Computed values

With ωB97M-V//ωB97X-D3(BJ), we obtain for the gas-phase dissociation WOCl2⁻ → WCl2⁻ + O (remark: not checked against measurements; a ground state's spin is unsure) a dissociation energy at 0 K of 7.45 eV.
Calculations on the gas-phase dissociation TeMe(SiH3)⁻ (in loosely held pieces) → Te(SiH3) + CH3⁻ with ωB97M-V//ωB97X-D3(BJ) (remark: not checked against measurements) yield a dissociation energy at 0 K of 2.32 eV.
Calculations on the gas-phase dissociation BMe3(AsH3)⁺ → BMe3⁺ + AsH3 with ωB97M-V//ωB97X-D3(BJ) (remark: not checked against measurements) yield a dissociation energy at 0 K of 0.81 eV.
Calculations on the gas-phase dissociation InMe(NH3)⁺ → InMe + NH3⁺ with ωB97M-V//ωB97X-D3(BJ) (remark: not checked against measurements) yield a dissociation energy at 0 K of 3.85 eV.
Calculations on PtOF⁻(g) → PtO⁻(g) + F(g) with ωB97M-V//ωB97X-D3(BJ) (remark: not checked against measurements; unsure, as CCSD(T) disagrees) yield a dissociation energy at 0 K of 5.41 eV.
Calculations on the gas-phase dissociation NbOF3⁻ → NbF3 + O⁻ with ωB97M-V//ωB97X-D3(BJ) (remark: not checked against measurements; unsure, as CCSD(T) disagrees; a ground state's spin is unsure) yield a dissociation energy at 0 K of 7.29 eV.
With ωB97M-V//ωB97X-D3(BJ), we obtain for O⁻ formation from gas-phase MoOBr3⁻ by neutral loss of MoBr3 (remark: not checked against measurements; unsure, as CCSD(T) disagrees) a dissociation energy at 0 K of 7.76 eV.
With ωB97M-V//ωB97X-D3(BJ), we obtain for the gas-phase dissociation Mo(MeCp)(CO)(NO)⁻ → Mo(MeCp)(NO)⁻ + CO (remark: not checked against measurements; far from the other functionals; the double hybrid and the other functionals disagree) a dissociation energy at 0 K of 2.12 eV.
Calculations on the gas-phase dissociation Zr(NMe2)3⁺ → Zr(NMe2)2⁺ + NMe2 with ωB97M-V//ωB97X-D3(BJ) (remark: not checked against measurements) yield a dissociation energy at 0 K of 4.16 eV.
With ωB97M-V//ωB97X-D3(BJ), we obtain for the gas-phase dissociation HfCl4(py)⁺ → HfCl3(py)⁺ + Cl (py: pyridine) (remark: not checked against measurements) a dissociation energy at 0 K of 0.84 eV.
Calculations on the gas-phase dissociation SeCl4⁺ (in loosely held pieces) → SeCl3⁺ + Cl with ωB97M-V//ωB97X-D3(BJ) (remark: not checked against measurements) yield a dissociation energy at 0 K of 0.23 eV.
With ωB97M-V//ωB97X-D3(BJ), we obtain for the gas-phase dissociation CHF2CF2CH2F⁻ (in loosely held pieces) → CH2FCF2⁻ (as loosely held pieces) + CHF2 (parent molecule: 1,1,2,2,3-pentafluoropropane) (remark: not checked against measurements; the ion is at best metastable) a dissociation energy at 0 K of 1.76 eV.